Computed values

Crystal	Symmetry	System	Method	Remark	Result
Cu3 La2 Ni1 Sb4	P-4m2, no. 115	-	r²SCAN	-	reflectance (λ = 450 nm) 46 %; reflectance (λ = 550 nm) 55 %; reflectance (λ = 633 nm) 56 %; reflectance (λ = 650 nm) 57 %
B2 La1 Rh2	I4/mmm, no. 139	-	r²SCAN	-	unscreened intraband plasma energy 4.18 eV; lowest principal unscreened plasma frequency 3.68 eV; lowest plasmon energy 13.45 eV; percentage of solar radiation absorbed by an opaque slab 50 %; daylight transmission at 10 nm thickness 28 %; width of the energy range where the principal components of Re ε differ in sign 0.00 eV
Nb11 Ti1	Cmmm, no. 65	-	r²SCAN	-	real part of the dielectric function at 633 nm -3.3; imaginary permittivity ε″ at 633 nm 16
Mn2Pd3Ge	C2/m	-	r²SCAN	-	DOS at the Fermi level 0.46 per eV per atom
Ba4Cu6F19	I23	-	r²SCAN	-	crystal density 5.15 g/cm^3
Au3 Cr1	I4/mmm, no. 139	-	r²SCAN	-	volume scaling exponent of the magnetic moment 0.17; K 141 GPa
Ga3 Ni12 V1	P4/mmm, no. 123	-	r²SCAN	-	Vzz(V) 0.96 ×10²¹ V/m²; ηQ(V) 0.00; abs(CQ) for V 1.21 MHz; highest V NQR frequency 0.259 MHz
SrSn2Se3	Immm	-	r2SCAN + SOC	-	VB spin splitting 0.00 meV; valence-band spin-splitting constant 0.00 eV Å; conduction-electron spin splitting 0.00 meV; k-linear conduction-band spin-splitting coefficient 0.00 eV Å
Rb2TlHoF6	I4/m	-	HSE	4f levels left out	computed VBM–CBM gap 6.14 eV
Sb3 Sc2 Zr3	P63/mcm, no. 193	121Sb nuclear gamma resonance (NGR) spectrum	r²SCAN	-	antimony isomer shift referenced to InSb 1.97 mm/s; quadrupole coupling eQV_zz at the Sb site -4.69 mm/s; Vzz(Sb) 10.7 ×10²¹ V/m²; ηQ(Sb) 0.73
K1 Ra1 S4 Ta1	P21/m, no. 11	-	r2SCAN+rVV10	-	computed minimum vertical band gap in the presence of SOC 2.94 eV
Cs2PbHgO4	C2	-	r²SCAN	-	electron occupation of the 5p subshell per cesium atom 5.9; centroid of the occupied Cs 5p PDOS (E_VBM = 0) -6.99 eV; electron occupation of the 6s subshell per lead atom 1.0; centroid of the occupied Pb 6s PDOS (E_VBM = 0) -6.38 eV; electron occupation of the 6p subshell per lead atom 1.0; centroid of the occupied Pb 6p PDOS (E_VBM = 0) -2.40 eV
Al1 Sr2 Zn1	Amm2, no. 38	-	r²SCAN	-	computed VBM–CBM gap 0.00 eV
Ca2 Ni5 Si4	Fmmm, no. 69	-	r²SCAN	-	imaginary part of the interband dielectric function at 0.5 eV 91; imaginary part of the interband dielectric function at 0.75 eV 38; imaginary part of the interband dielectric function at 1 eV 29; imaginary part of the interband dielectric function at 1.25 eV 18; imaginary part of the interband dielectric function at 1.5 eV 14; imaginary part of the interband dielectric function at 2 eV 10
Cs3InCl4	Cmcm	-	r2SCAN+rVV10	-	energy above the convex hull 34 meV per atom; atomisation energy per atom 3.28 eV per atom; crystal density 4.05 g/cm^3
Cr1 Ni1 Rh1 Ru1	Pmmm, no. 47	-	r²SCAN	-	elastic stiffness constant C11 271 GPa; elastic stiffness constant C12 137 GPa; elastic stiffness constant C13 142 GPa; elastic stiffness constant C22 300 GPa; elastic stiffness constant C23 155 GPa; elastic stiffness constant C33 339 GPa